Calculated properties

At the PET-OMat-S (machine-learned potential) level, AlGe2Sb (space group I-42d) shows an enthalpy of formation of 0.0 eV atom⁻¹. According to r2SCAN+D3(BJ)-ATM+SOC, RhPoAt (space group C2/m) (remark: doubtful: it includes the strain energy of another functional's geometry) has an enthalpy of formation of -0.1 eV atom⁻¹. At the r²SCAN level, K2CdGeS4 (space group I-42m) shows an enthalpy of formation of -1.0 eV atom⁻¹. According to PET-OMat-S (machine-learned potential), ZrTi2Pt4Si4 (space group Imm2) has an enthalpy of formation of -0.9 eV atom⁻¹. According to r2SCAN-L, PdNiPt8La2 (space group P-6m2) has an enthalpy of formation of -0.7 eV atom⁻¹. At the r²SCAN level, Sn2Pb3Se2Te3 (space group R3m) shows an enthalpy of formation of -0.5 eV atom⁻¹. At the r2SCAN+D4 level, GaAlP2 (space group P21/m) shows an enthalpy of formation of -0.4 eV atom⁻¹. At the r2SCAN+SOC level, Ti5WRu4 (space group P4/mmm) (remark: doubtful: it includes the strain energy of another functional's geometry) shows an enthalpy of formation of -0.7 eV atom⁻¹. According to PBEsol, Mg3Si2 (space group P4/mbm) has an enthalpy of formation of -0.1 eV atom⁻¹. According to r2SCAN+D3(BJ), ZrTe (space group P4/nmm) has an enthalpy of formation of -1.0 eV atom⁻¹. According to r2SCAN+rVV10+SOC, HfZr3Au2 (space group P4mm) (remark: doubtful: it includes the strain energy of another functional's geometry) has an enthalpy of formation of -0.5 eV atom⁻¹. At the PET-OMAD-S (machine-learned potential) level, Pt2Ti2Mg (space group P4/mbm) shows an enthalpy of formation of -0.8 eV atom⁻¹.